compound & system & theory & Ge-F distance at the transition state (a bond that the reaction forms) [Å] & Ge-H distance at the transition state (a bond that the reaction forms) [Å] & fluorine–hydrogen separation in the transition state for the bond that breaks [Å] & scissile Ge–Ge bond length in the transition-state geometry [Å] & lower bound on the magnitude of the TS imaginary frequency [cm⁻¹] \\
\hline
Ge(110), with one H on each top Ge atom & etch step (*Ge)(*GeH)2Ge(OH) + HF(g) → (*Ge)(*GeH)GeF(OH) + *GeH2 (HF breaking the Ge-Ge chain bond), 1.36 nm² cell & r²SCAN+rVV10 & 2.08 & 1.70 & 1.33 & 2.99 & 771 \\